Computed values

Task: estimate the r2SCAN result for AlAsO4 (space group P3121).
Answer: calculated minimum direct energy gap 5.08 eV

Task: estimate the r2SCANh, of the electrons alone, at long wavelengths result for orthorhombic Sc$_{2}$W$_{3}$O$_{12}$.
Answer: optical anisotropy Δn 0.026 and optical refractive index 1.699

Task: estimate the r2SCAN result for a (112)-oriented surface of Pt$_{5}$B$_{2}$ (space group C2/m).
Answer: E$_{surf}$ 1.1 J m-2

Q: What does r2SCAN+U with the gap of HSE06, with independent particles give for MnAsO$_{4}$·H$_{2}$O (space group C2/c)?
A: The Im(ñ) of the film at 193 nm is 0.32 and the film n at 193 nm is 2.06.

Task: estimate the r2SCAN result for HoTaC$_{2}$ (space group R-3m).
Answer: bulk modulus K 227 GPa

Q: What does r2SCAN give for CsP3O8 (space group P-1)?
A: The atomic volume is 17 Å³ per atom.

Task: estimate the G0W0 with spin-orbit coupling result for Mg$_{5}$SeS$_{4}$ (space group I4/mmm).
Answer: calculated energy gap 4.4 eV

Task: estimate the r2SCAN, with independent particles result for Mn$_{2}$Ga$_{3}$ (space group P4/m).
Answer: Im(ñ) of the film at 193 nm 2.68 and film n at 193 nm 1.20

Task: estimate the r2SCAN+rVV10 result for NaBaSn$_{2}$ (space group Pnma).
Answer: modulus of rigidity 17 GPa and E 43 GPa

Task: estimate the r2SCAN+rVV10 result for CuHgSeCl (space group Pbam).
Answer: magnetization M 0.0 μB per atom

Task: estimate the Boltzmann equation in r2SCAN+rVV10 result for tetragonal Y₅AuTe₄ (space group I4/m).
Answer: relative coherence contribution to the lattice thermal conductivity at 300 K (BTE, r2SCAN) 2.70 % and ⟨Γ/ω⟩ (phonon BTE, r2SCAN, 300 K) 0.96 %

Q: What does r2SCAN give for TiWCu (space group P4/nmm)?
A: The modulus of rigidity is 90 GPa and the E is 234 GPa.

Task: estimate the r2SCAN result for Cu$_{2}$CdSiS$_{4}$ (space group Pmn2$_{1}$).
Answer: lattice thermal conductivity κ$_{a}$ at 300 K from r2SCAN BTE calculations 4.33 W/(m·K), lattice contribution to the thermal conductivity along b at 300 K (Boltzmann transport, r2SCAN meta-GGA) 3.36 W/(m·K), κ$_{ph}$ ∥ c (300 K, BTE, r2SCAN) 4.34 W/(m·K), MFP below which phonons contribute 50% of κ$_{lat}$ at 300 K (r²SCAN, BTE) 142.6 nm, Tr(κ$_{L}$)/3 of the isotopically pure material at 300 K (BTE, r2SCAN functional) 4.05 W/(m·K) and r2SCAN BTE 4ph share of heat-carrying phonon scattering at T = 300 K 13.8 %

Task: estimate the PBEsol result for Ni$_{6}$Si$_{2}$B (space group P-62m).
Answer: mass per unit volume 7.76 g cm⁻³, E$_{compound}$ − E$_{competing}$ phases -11 meV per atom and D(E$_{F}$) 0.43 per eV per atom

Q: What does r2SCAN give for Pt5CdP (space group P4/mmm)?
A: The mass per unit volume is 16.90 g cm⁻³, the E$_{compound}$ − E$_{competing}$ phases is -56 meV per atom, the energy of cohesion is 5.11 eV/atom and the D(E$_{F}$) is 0.40 per eV per atom.

Q: What does r2SCAN with the coupling to phonons give for Y$_{5}$AsS$_{4}$ (space group Immm)?
A: The γ (r2SCAN) is 15.02 mJ/(mol K²).

Task: estimate the r2SCAN+rVV10 result for Nb$_{3}$Si$_{2}$ (space group P4/mbm).
Answer: bulk modulus K 206 GPa

Task: estimate the the Boltzmann equation for a metal (r2SCAN, scaled by Ziman's formula, with PBEsol's spin-orbit correction) result for LiIr (space group P-6m2).
Answer: phonon-limited resistivity at 77 K from the Ziman formula (r2SCAN, including any spin-orbit correction) 2.79 μΩ-cm

Task: estimate the r2SCAN+rVV10 result for the (101) surface of Sc2Si (space group Pnma).
Answer: work function Φ 3.6 eV

Q: What does HSE06 give for Li2Ti7Nb6O30 (space group P3)?
A: The magnetization M is 0.0 μB per atom.

Q: What does r2SCAN give for Ca$_{2}$Zr$_{3}$O$_{8}$ (space group C2/m)?
A: The lattice thermal conductivity κ$_{a}$ at 600 K from r2SCAN BTE calculations is 2.54 W/(m·K), the lattice contribution to the thermal conductivity along b at 600 K (Boltzmann transport, r2SCAN meta-GGA) is 3.57 W/(m·K), the κ$_{ph}$ ∥ c (600 K, BTE, r2SCAN) is 3.78 W/(m·K), the MFP below which phonons contribute 50% of κ$_{lat}$ at 600 K (r²SCAN, BTE) is 18.8 nm, the Tr(κ$_{L}$)/3 of the isotopically pure material at 600 K (BTE, r2SCAN functional) is 3.26 W/(m·K) and the r2SCAN BTE 4ph share of heat-carrying phonon scattering at T = 600 K is 7.9 %.

Task: estimate the r2SCAN+rVV10 result for PbBi$_{2}$Se$_{4}$ (space group R-3m).
Answer: phonon thermal conductivity κ$_{ph}$ in the direction where it is highest, from the Boltzmann equation with r2SCAN at 300 K 1.72 W/(m·K)

Q: What does linear response in r2SCAN give for Zr$_{8}$C$_{4}$N (space group R-3m)?
A: The electron-phonon coupling parameter λ$_{el}$-ph is 0.23.

Q: What does r2SCAN give for TaWSi$_{4}$ (space group P4/mmm)?
A: The formation energy is -0.3 eV/atom.

Q: What does r2SCAN+rVV10 give for chalcopyrite MgSnP$_{2}$?
A: The bulk modulus K is 64 GPa.

Q: What does r2SCAN, with independent particles give for Dy$_{2}$Fe$_{14}$Al$_{3}$ (space group R-3m)?
A: The Im(ñ) of the film at 248 nm is 1.91 and the film n at 248 nm is 1.44.

Q: What does r2SCAN+rVV10 give for RbCO$_{2}$N$_{5}$ (space group Cc)?
A: The bulk modulus K is 19 GPa.

Q: What does r2SCAN give for a (02-21)-oriented surface of Sc$_{4}$ZnAl$_{3}$ (space group R-3m)?
A: The work function Φ is 3.7 eV.

Q: What does r2SCAN give for La$_{4}$N$_{3}$F (space group Pm-3m)?
A: The mass per unit volume is 7.02 g cm⁻³, the E$_{compound}$ − E$_{competing}$ phases is 104 meV per atom, the energy of cohesion is 5.73 eV/atom and the D(E$_{F}$) is 0.31 per eV per atom.

Task: estimate the r2SCAN result for a (100)-oriented surface of ZrMn$_{4}$Si$_{2}$ (space group P4$_{2}$/mnm).
Answer: E$_{surf}$ 2.1 J m-2

Task: estimate the r2SCAN+rVV10 result for Sc$_{10}$In$_{3}$Te$_{3}$ (space group P-62m).
Answer: transport spin polarization (negative if minority spins dominate) 0.00 %, rms electron velocity at the Fermi level 2.04 10⁵ m/s, min. plasma freq. over all directions 1.26 eV, resistivity–MFP product 50.3 10⁻¹⁶ Ω m², resistivity times electron mean free path along the axis where the product is smallest 33.6 10⁻¹⁶ Ω m² and resistivity × electron MFP, worst axis 67.0 10⁻¹⁶ Ω m²

Q: What does Boltzmann equation in r2SCAN+U give for triclinic CaNiP₂O₇ (space group P1̄)?
A: The κ$_{C}$/(κ$_{P}$ + κ$_{C}$) at T = 300 K (r2SCAN+U phonon BTE) is 24.56 % and the mean relative phonon linewidth at 300 K (r2SCAN+U) is 3.2 %.